[MACE-MPA-0 (machine-learned potential)] Cd8Se3Te5 [Pm], Pm order with 54% unlike pairs: energy relative to the Pm order with 46% unlike pairs = 0.297 meV/atom
[MACE-MPA-0 (machine-learned potential)] ordered InP0.375As0.625 [Pm], Pm chemical order, 50% hetero-pairs: energy relative to the Pm order with 46% unlike pairs = -4.160 meV/atom
[PET-OMat-S (machine-learned potential)] ordered Mg0.5Cd0.5CuO2 [Pm], Pm chemical order, 62% hetero-pairs: energy relative to the Pm order with 46% unlike pairs = -0.723 meV/atom
[PBEsol] Cd4AsPCl2 [P1]: energy relative to the Pm order with 46% unlike pairs = -41.81 meV/atom